We ran r²SCAN+D4 on a neutral phosphorus monovacancy (VP) (site 2 of 2) in Cd₂P₂O₇ (No. 2) (44-atom supercell, referenced to the pure elements) (remark: doubtful: it includes the strain energy of another functional's geometry) and found that its formation energy is 11.76 eV. When neutral oxygen at an interstitial site (Oᵢ) in In₂Ga₅As₆Sb (No. 160) (42-atom supercell, referenced to the pure elements) is calculated with GGA-PBEsol (remark: doubtful: it relaxed to a cell whose proportions differ from the given one's by over 8%), the formation energy is -0.97 eV. When a neutral Na vacancy (site 2 of 2) in RbNa2AcI6 (R3) (30-atom cell, from the pure elements) is calculated with GGA-PBEsol, the formation energy is 3.63 eV. We ran vdW-DF2 on a neutral S-on-Mo antisite in WTiMo2S8 (Imm2) (24-atom cell, from the pure elements) (remark: doubtful: it includes the strain energy of another functional's geometry) and found that its formation energy is 6.04 eV. When a neutral magnesium monovacancy (VMg) in Mg₄Bi₃ (No. 220) (28-atom cell, Bi-rich growth conditions) is calculated with HSE (remark: doubtful: it includes the strain energy of another functional's geometry), the formation energy is 0.90 eV. We ran SevenNet-l3i5 (machine-learned potential) on a neutral O vacancy (site 3 of 4) in KIO3 (R3) (40-atom cell, from the pure elements) and found that its formation energy is 1.64 eV. We ran r²SCAN+SOC on neutral antisite tungsten on the ruthenium sublattice (WRu) in WRuGe₂ (No. 225) (32-atom supercell, referenced to the pure elements) and found that its formation energy is 0.26 eV. When a neutral cadmium monovacancy (VCd) (site 2 of 4) in Mg₂Cd₄ZnSe₇ (No. 160) (42-atom supercell, referenced to the pure elements) is calculated with AM05 (remark: doubtful: it includes the strain energy of another functional's geometry), the formation energy is 3.36 eV. We ran r²SCAN+SOC on a neutral platinum monovacancy (VPt) in BaMg₂PtSi (No. 107) (25-atom supercell, referenced to the pure elements) (remark: doubtful: it includes the strain energy of another functional's geometry) and found that its formation energy is 2.27 eV. When a neutral H interstitial in Y3PtPd2In3 (P31m) (27-atom cell, from the pure elements) is calculated with HSE (remark: doubtful: it includes the strain energy of another functional's geometry), the formation energy is -0.51 eV. We ran rVV10 on a neutral C interstitial in NiHfP2 (P4/nmm) (32-atom cell, from the pure elements) (remark: doubtful: it includes the strain energy of another functional's geometry) and found that its formation energy is 3.67 eV. We ran BEEF-vdW on a neutral Hf-on-Zr antisite in HfZrIr4Zn2 (P4/mmm) (32-atom cell, from the pure elements) (remark: doubtful: it includes the strain energy of another functional's geometry) and found that its formation energy is -0.31 eV. When a neutral zinc monovacancy (VZn) in MgLa₄Zn (No. 123) (24-atom supercell, referenced to the pure elements) is calculated with r²SCAN, the formation energy is 1.18 eV. We ran SOGGA on neutral antisite hafnium on the titanium sublattice (HfTi) (site 1 of 4) in HfZrTi₄N₆ (No. 156) (48-atom supercell, referenced to the pure elements) (remark: doubtful: it includes the strain energy of another functional's geometry) and found that its formation energy is -0.28 eV. When a neutral sulfur monovacancy (VS) (site 2 of 3) in FeTa₂S₆ (No. 12) (27-atom supercell, referenced to the pure elements) is calculated with MACE-MPA-0 (machine-learned potential) (remark: doubtful: it includes the strain energy of another functional's geometry), the formation energy is 1.80 eV. We ran vdW-DF2 on a neutral aluminum monovacancy (VAl) (site 1 of 8) in Al₈P₂As₃Sb₃ (No. 8) (32-atom supercell, referenced to the pure elements) (remark: doubtful: it includes the strain energy of another functional's geometry) and found that its formation energy is 2.24 eV. When neutral carbon at an interstitial site (Cᵢ) in Y₂PtGa₈ (No. 123) (44-atom supercell, referenced to the pure elements) is calculated with SevenNet-0 (machine-learned potential), the formation energy is 1.54 eV. When a neutral aluminum interstitial (Alᵢ) in In₃Al₃PAs₅ (No. 1) (36-atom supercell, referenced to the pure elements) is calculated with r²SCAN+rVV10 (remark: doubtful), the formation energy is 3.45 eV. When a neutral ruthenium monovacancy (VRu) in Ru₂GeSn (No. 123) (32-atom supercell, referenced to the pure elements) is calculated with optB88-vdW (remark: doubtful: it includes the strain energy of another functional's geometry), the formation energy is -0.03 eV. We ran HSE on a neutral silver monovacancy (VAg) (10-fold site) in SrAg₈Ga₄ (No. 12) (26-atom supercell, referenced to the pure elements) (remark: doubtful: it includes the strain energy of another functional's geometry) and found that its formation energy is 0.60 eV. We ran r²SCAN+rVV10+SOC on a neutral Ga vacancy (site 2 of 3) in In2Ga3P4As (Cm) (30-atom cell, from the pure elements) (remark: doubtful: it includes the strain energy of another functional's geometry) and found that its formation energy is 4.67 eV. When a neutral Bi vacancy in Cs2AuBi (Cmcm) (32-atom cell, from the pure elements) is calculated with LDA (remark: doubtful: it includes the strain energy of another functional's geometry), the formation energy is 2.17 eV. We ran MACE-MPA-0 (machine-learned potential) on a neutral Se vacancy (site 1 of 2) in a sheet of HBiSe2O6 (30-atom cell, from the pure elements) and found that its formation energy is 3.53 eV. When a neutral aluminum monovacancy (VAl) in MgPt₉Al₂ (No. 123) (48-atom supercell, referenced to the pure elements) is calculated with GGA-PBEsol (remark: doubtful), the formation energy is 3.75 eV.